DFT results

Calculations on SrMg$_{4}$Ag$_{5}$ (P4/mmm) with r2SCAN meta-GGA yield a bulk modulus of 57 GPa.